Simulation summary

Task: estimate the r2SCAN+rVV10 result for an adsorbed Al monomer on Cu(110) stretched biaxially by 1.5%.
Answer: ΔE for adatom–surface atom exchange -0.273 eV

Q: What does r2SCAN+rVV10 give for an Os adatom on Al(111) (remark: it's partly embedded in the top layer)?
A: The ΔE for adatom–surface atom exchange is -2.551 eV.

Task: estimate the r2SCAN+rVV10 result for a Si adatom on Au(111).
Answer: ΔE for adatom–surface atom exchange 0.108 eV

Task: estimate the PBEsol result for one Cu atom adsorbed on two Co monolayers grown pseudomorphically on Rh(111) (remark: the adatom is metastable, as it's lower once it enters or rearranges the surface; the added element's arrangement is assumed).
Answer: ΔE for adatom–surface atom exchange 0.190 eV